PET-OMat-S (machine-learned potential) run on NiPtIr₁₂ (space group P1̄) (remark: without LO-TO splitting) finished: highest zone-center phonon = 198 cm⁻¹
PBEsol+DMFT run on Mo₃VS₈ (space group P6̄m2), +1.5% biaxial strain in the (0001) plane finished: largest lasting moment of a d shell in the paramagnet = 0.507 μB, largest instantaneous moment of a d shell = 1.822 μB, mass enhancement of the quasiparticles = 1.480
DFT (r2SCAN) run on Mo5W4 (space group P-3m1) finished: volume = 15.8 Å³ per atom
hybrid DFT (HSE06) run on CdPb₄Te₅ (space group I4/mmm) finished: calculated band gap = 0.66 eV
DFT (r2SCAN) run on NaCuC₂ (space group P4/mmm) finished: hole mass (harmonic mean over directions) = 1.607 m_e, median energy of the optical transitions = 4.192 eV
MACE-MPA-0 (machine-learned potential) run on TiNbRh₂Cu (space group Ama2) finished: formation energy = -0.34 eV per atom
hybrid DFT (HSE06) run on SrSiO3 (space group Pm-3m), -1.5% biaxial strain in the (001) plane (remark: doubtful) finished: hole mass (harmonic mean over directions) = 0.871 m_e
PBEsol+DMFT run on VReFe₄ (space group F4̄3m), +2% biaxial strain in the (001) plane finished: largest lasting moment of a d shell in the paramagnet = 0.693 μB, largest instantaneous moment of a d shell = 1.911 μB, mass enhancement of the quasiparticles = 1.801